First-principles data

At the RPBE on rescaled r²SCAN geometries level, an unsupported (100) film with a thickness of 0.44 nm, made of ruthenium monosilicide (RuSi) (Pm-3m, No. 221) (3 atomic layers, both faces Si-terminated, 300 K, current along [011]) (remark: not checked against measurements) shows a ballistic-limit G/W of 5.24 G₀/nm, a conductance per unit cross-section in the ballistic limit of 0.918 ×10¹⁵ S/m², a conductance per unit cross section relative to bulk in the ballistic limit of 2.08 and a CRTA conductivity divided by the bulk value at identical τ of 1.24.